First-principles data

When monoclinic barium metavanadate (BaV2O6) (No. 5) is calculated with r²SCAN+U, the shear elastic modulus is 11 GPa and the elastic modulus (E) is 30 GPa.
We ran DFT (r2SCAN) on HfTa3Fe5Sb4 (R3m) and found that its shear elastic modulus is 82 GPa and its elastic modulus (E) is 211 GPa.
When the (331) face of cubic In8GeO8 (No. 225) is calculated with DFT-PBEsol, the surface energy per unit area is 0.50 J/m^2.
When the (01-11) face of trigonal Mg4Cd2SeS5 (No. 156) is calculated with DFT (r2SCAN) (remark: may be polar), the surface energy per unit area is 0.65 J/m^2.
When the (010) face of monoclinic MgGa6Al5Nb3O24 (No. 8) is calculated with DFT (r2SCAN), the surface energy per unit area is 1.58 J/m^2.
We ran r²SCAN+rVV10 on the (10-13) face of trigonal Sb2B3N3 (No. 150) and found that its surface energy per unit area is 1.20 J/m^2.
When trigonal Pt2InTe3 (No. 164) is calculated with r²SCAN+rVV10, the total magnetic moment per atom is 0.00 μB per atom.
We ran DFT (r2SCAN) on the (110) face of orthorhombic Li2Rh2H3 (No. 65) and found that its surface energy per unit area is 1.24 J/m^2.
When the (100) face of orthorhombic ZrCu6Ga6 (No. 71) is calculated with DFT (r2SCAN), the work function is 4.47 eV.
When tetragonal Zn2GaAl2 (No. 139) is calculated with a learned potential, harmonic, on a structure that the potential relaxed and DFT didn't, the minimum optical mode frequency at Γ from a machine-learning force field (MLFF, imaginary modes negative) is 41 cm⁻¹, the ω_max(Γ) (MLIP, no LO-TO splitting) is 233 cm⁻¹, the lowest vibrational wavenumber among modes that double the unit cell (machine-learned force field, negative when imaginary) is 26 cm⁻¹, the largest imaginary phonon frequency from a machine-learning potential (given as negative, 0 if none) is 0 cm⁻¹, the highest phonon frequency from a machine-learned interatomic potential is 282 cm⁻¹ and the first moment of the normalised phonon DOS from a machine-learned potential is 140 cm⁻¹.
We ran DFT (r2SCAN) on hexagonal Mg3B5C (No. 187) and found that its ΔE vs. competing phases is 62 meV/atom and its D(EF) is 0.16 per eV per atom.
When cubic MgTi3Pt4Ge4 (No. 215) is calculated with DFT (r2SCAN), the bulk modulus B0 is 150 GPa.
When tetragonal PtAu4 (No. 87) is calculated with DFT (r2SCAN), the formation energy from the elements is 0.03 eV atom⁻¹.
We ran r²SCAN+rVV10 on monoclinic CsSbTe4 (No. 14) and found that its lattice contribution to the thermal conductivity along a at room temperature (Boltzmann transport, r2SCAN functional) is 0.26 W m⁻¹ K⁻¹, its lattice thermal cond. κ_latt ∥ b (T = 300 K, r2SCAN, Boltzmann eq.) is 0.19 W m⁻¹ K⁻¹, its c-axis κ_lat at room temperature from first-principles Boltzmann transport (r²SCAN) is 0.23 W m⁻¹ K⁻¹, its mean free path above which phonons carry half of the heat at room temperature (Boltzmann transport, r²SCAN) is 1.8 nm, its average lattice thermal conductivity κL at room temperature without isotope scattering (Boltzmann transport equation, r2SCAN) is 0.23 W m⁻¹ K⁻¹ and its fractional four-phonon contribution to the inverse lifetime of heat-carrying phonons at room temperature from Boltzmann transport theory at the r2SCAN level is 19.9 %.
We ran DFT (r2SCAN) on GaB4N5 (I-4m2) (temperature: 300, grain: 20) and found that its maximum directional lattice thermal conductivity at room temperature from the Boltzmann transport equation with r2SCAN is 227.66 W m⁻¹ K⁻¹, its average lattice thermal conductivity κL at room temperature without isotope scattering (Boltzmann transport equation, r2SCAN) is 215.72 W m⁻¹ K⁻¹, its fractional four-phonon contribution to the inverse lifetime of heat-carrying phonons at room temperature from Boltzmann transport theory at the r2SCAN level is 1.3 %, its mean free path above which phonons carry half of the heat at room temperature (Boltzmann transport, r²SCAN) is 136.1 nm, its lattice contribution to the thermal conductivity along a at room temperature (Boltzmann transport, r2SCAN functional) is 227.66 W m⁻¹ K⁻¹ and its lattice thermal cond. κ_latt ∥ b (T = 300 K, r2SCAN, Boltzmann eq.) is 227.66 W m⁻¹ K⁻¹.
When cubic LiPtIn2 (No. 225) (start: PBEsol) is calculated with G0W0@PBEsol, the τe at 2 eV (G₀W₀, PBEsol starting point) is 15.9 fs, the inelastic mean free path λ for electrons at 2 eV from one-shot GW with a PBEsol starting point is 13.5 nm, the inelastic lifetime τ of 2 eV holes from PBEsol-based G0W0 is 10.9 fs, the hole IMFP at 2 eV from PBEsol-based G0W0 is 8.1 nm and the inelastic mean free path λ for electrons at 5 eV from one-shot GW with a PBEsol starting point is 3.3 nm.
When orthorhombic Ba3Be4Si4B4O21 (No. 31) is calculated with hybrid DFT (HSE06), the calculated smallest valence-to-conduction band separation at the same k-point is 7.82 eV.
We ran Boltzmann equation in r²SCAN+rVV10 on Y3NTe3 (P21/c) and found that its ratio of coherence conductivity κc to total lattice thermal conductivity κL at room temperature (BTE with the r2SCAN functional) is 13.56 %, its κL anisotropy (max/min) at room temperature from the r²SCAN phonon BTE is 1.27, its smallest principal value of the lattice thermal conductivity tensor at room temperature from the Boltzmann transport equation with r²SCAN is 1.34 W m⁻¹ K⁻¹, its ⟨Γ/ω⟩ (phonon BTE, r2SCAN, 300 K) is 1.82 % and its r2SCAN BTE lattice thermal conductivity at room temperature, averaged over x, y and z is 1.46 W m⁻¹ K⁻¹.
We ran DFT (r2SCAN) on the (110) surface of ScTi2Ru3 (Cmmm) and found that its work function is 3.21 eV.
When orthorhombic VRuRh6Ir (No. 42) is calculated with DFT (r2SCAN), the formation energy from the elements is -0.18 eV atom⁻¹.
We ran DFT (r2SCAN) on cubic Rb3NaBaW3O12 (No. 206) and found that its total magnetic moment per atom is 0.00 μB per atom.
When monoclinic LiBe2AlGe4S8Cl8 (No. 5) is calculated with DFT (r2SCAN), the formation energy from the elements is -1.07 eV atom⁻¹.
When spinel nickel germanate (temperature: 300) is calculated with DFT (r2SCAN) (remark: without scattering by spins), the maximum directional lattice thermal conductivity at room temperature from the Boltzmann transport equation with r2SCAN is 34.32 W m⁻¹ K⁻¹, the average lattice thermal conductivity κL at room temperature without isotope scattering (Boltzmann transport equation, r2SCAN) is 35.48 W m⁻¹ K⁻¹, the lattice contribution to the thermal conductivity along a at room temperature (Boltzmann transport, r2SCAN functional) is 34.32 W m⁻¹ K⁻¹, the lattice thermal cond. κ_latt ∥ b (T = 300 K, r2SCAN, Boltzmann eq.) is 34.32 W m⁻¹ K⁻¹ and the c-axis κ_lat at room temperature from first-principles Boltzmann transport (r²SCAN) is 34.32 W m⁻¹ K⁻¹.
We ran DFT (r2SCAN) on Ti2ReC3 (P63/mmc) and found that its atomic volume is 10.0 A^3/atom.
We ran r²SCAN+rVV10 on tetragonal CsGaTe2 (No. 140) and found that its shear elastic modulus is 12 GPa and its elastic modulus (E) is 31 GPa.
We ran strained cells' stresses (r²SCAN+rVV10) on tetragonal CdSb2 (No. 98) (temperature: 600, bands: hse06, carriers: electrons, doping: 19) and found that its longitudinal modulus M passed to AMSET is 57 GPa.
When rhombohedral In6MoO12 (No. 148) is calculated with DFT (r2SCAN), the lattice contribution to the thermal conductivity along a at room temperature (Boltzmann transport, r2SCAN functional) is 7.27 W m⁻¹ K⁻¹, the lattice thermal cond. κ_latt ∥ b (T = 300 K, r2SCAN, Boltzmann eq.) is 7.27 W m⁻¹ K⁻¹, the c-axis κ_lat at room temperature from first-principles Boltzmann transport (r²SCAN) is 6.72 W m⁻¹ K⁻¹, the mean free path above which phonons carry half of the heat at room temperature (Boltzmann transport, r²SCAN) is 65.4 nm, the average lattice thermal conductivity κL at room temperature without isotope scattering (Boltzmann transport equation, r2SCAN) is 7.10 W m⁻¹ K⁻¹ and the fractional four-phonon contribution to the inverse lifetime of heat-carrying phonons at room temperature from Boltzmann transport theory at the r2SCAN level is 4.0 %.
When cubic Mg20SiAs12 (No. 204) is calculated with hybrid DFT (HSE06), the formation energy from the elements is -0.54 eV atom⁻¹.
We ran DFT (LDA) on monoclinic BaLaScZrO6 (No. 12) (remark: without LO-TO splitting) and found that its ω_max(Γ) is 762 cm⁻¹.
When rhombohedral Al6WO12 (No. 148) (temperature: 300) is calculated with Boltzmann equation in PET-MAD, on a structure that the potential relaxed and DFT didn't, the fractional contribution of the wave-like channel to κph at room temperature from the BTE using a machine-learning potential (MLP) is 20.25 %, the τ_4ph⁻¹/τ_tot⁻¹ for heat-carrying phonons at room temperature (machine-learned potential, Boltzmann equation) is 3.2 %, the κ-weighted median phonon MFP (MLIP, BTE, 300 K) is 16.9 nm, the lattice thermal conductivity κa at room temperature (Boltzmann transport, ML potential) is 5.29 W m⁻¹ K⁻¹, the MLIP-based phonon thermal conductivity in the b direction at room temperature from Boltzmann transport theory is 5.29 W m⁻¹ K⁻¹ and the c-axis lattice thermal conductivity at room temperature from the Boltzmann transport equation with a machine-learned potential is 6.64 W m⁻¹ K⁻¹.
When monoclinic As2TeSe2 (No. 12) is calculated with r²SCAN+rVV10, the calculated density is 5.55 g/cm3, the ΔE vs. competing phases is 2 meV/atom and the cohesive energy per atom is 2.90 eV atom⁻¹.
We ran DFT (r2SCAN) on monoclinic Na2Li2NbO4 (No. 13) and found that its calculated density is 3.31 g/cm3, its ΔE vs. competing phases is 69 meV/atom, its cohesive energy per atom is 4.79 eV atom⁻¹ and its D(EF) is 0.05 per eV per atom.